Simulation summary

| Crystal | Symmetry | Case | Method | Result |
|---|---|---|---|---|
| Au1 Y2 Zn1 | P4/mmm | Pd dopant on an Au site, site fraction 1/8 | PBEsol | N(E) within ~0.4 eV of EF 0.709 states/eV per atom |
| N4 Ti2 V1 Zr1 (11-20) | R-3m | film thickness 6.0 Å | r2SCAN | work function 3.02 eV |
| O2 S3 Sb2 Sr2 | C2/m | neutral native Sb interstitial, pure-element reservoirs, 27-atom supercell | r2SCAN | E_form 3.35 eV |
| C1 Hf2 | Fd-3m | - | PBEsol | mean atomic volume 16.1 A^3/atom |